Simulation summary

| formula | case | theory | remark | log10 of the net rate per site in s⁻¹ at 250 °C, ignoring competing reactions | log10 of the net rate per site in s⁻¹ at 400 °C, ignoring competing reactions | log10 of the net rate per site in s⁻¹ at 550 °C, ignoring competing reactions |
|---|---|---|---|---|---|---|
| amorphous SiO2 surface with an OH density of 4.1 nm⁻² | reaction O-H* + MoO2Cl2 → O-MoO2Cl* + HCl at a full inhibitor layer of CF3COOH (bound by CF3COOH + OH* → C2O2F3* + H2O; 3.4 per nm²), less one molecule per cell,, 1.45 nm² cell, gas at 10 Pa | transition-state theory on ωB97M-V//r2SCAN+rVV10 | not checked against measurements; one patch of a glass that a learned potential made; the slab has a lower form; with estimated vibrations | -4.1 | -3.4 | -3.0 |